At the DFT-r2SCAN level, S at the (10-11)[1-210] symmetric tilt grain boundary in hcp Ru (most stable interstitial site, one solute atom per 0.66 nm²) (remark: this method missed its lab check) shows a segregation energy ΔE_seg from a bulk Ru substitutional site (negative if bound) of 0.03 eV.